Computed values

r2SCAN+rVV10 on rescaled PBEsol geometries predicts that the open [11-2] step on the (111) surface of platinum (space group Fm-3m, #225) (no reconstruction, monolayer-high) (remark: not checked against measurements; run without spin, though a magnetic state lies lower; fitted to a few narrow terraces) has an A in the step energy per length β(w) = β0 + A/w² (w = terrace width) of 1660 meV Å.